Computed values

GeNb3S6 (P63/mcm) by r²SCAN → bulk modulus 69 GPa
CuAlO5As (P2_1/c) by r²SCAN → gap slope with pressure -5.0 meV/GPa, calculated gap slope with log volume 0.36 eV, calculated least direct gap slope with log volume 0.25 eV, log moment slope with log volume -0.04, hydrostatic bulk modulus 72.2 GPa
SnLa2Se4 (C2/m) by r²SCAN+rVV10 → distance to the next valence band 1.00 eV
Al2Ga4Zn (P2_1/m) by r²SCAN → electrons per atom (filled shells, Zn 3d) 9.9, band centre from the Fermi level (filled shells, Zn 3d) -7.78 eV, electrons per atom (filled shells, Ga 4s) 1.2, band centre from the Fermi level (filled shells, Ga 4s) -6.01 eV, electrons per atom (filled shells, Ga 4p) 2.1, band centre from the Fermi level (filled shells, Ga 4p) -4.15 eV
Ga7MgBa2 (P-4m2) by r²SCAN → plasma frequency 3.62 eV, rms Fermi velocity 6.73 ×10⁵ m/s, resistivity times mean free path 27.3 ×10⁻¹⁶ Ω m², lowest plasma frequency 2.06 eV, highest plasma frequency 4.19 eV, resistivity times mean free path along best axis 21.3 ×10⁻¹⁶ Ω m²
FeSr2F6 (P2_1/c) by r²SCAN+U → elastic constant (C44) 29.4 GPa, elastic constant (C55) 21.3 GPa, elastic constant (C66) 30.4 GPa, elastic constant (C15) -0.4 GPa, elastic constant (C25) -0.8 GPa, elastic constant (C35) 7.6 GPa
Ca2Pd2Au15 (R-3m) by r²SCAN → states at the Fermi level 0.29 per eV per atom
SnInMn4C2 (P-6m2) by r²SCAN → states at Fermi level with spin-orbit coupling 0.38 per eV per atom
CoYSrO4 (I4mm) by r²SCAN+U → formation energy -2.72 eV per atom
CsCl-type AlGd by r²SCAN → mean Bader basin volume (Gd) 20.5 Å³, mean Bader basin volume (Al) 27.5 Å³
Re2MgBa3N6 (P-3m1) by r²SCAN shifted to the HSE06 gap → refractive index at 589 nm (across c) 2.57, refractive index at 589 nm (along c) 2.50
C24H16CoN10Se2 (P-1) by r²SCAN+rVV10 → electrons per atom (filled shells, H 1s) 0.6, band centre from the valence band top (filled shells, H 1s) -6.89 eV, electrons per atom (filled shells, Se 4p) 4.3, band centre from the valence band top (filled shells, Se 4p) -1.70 eV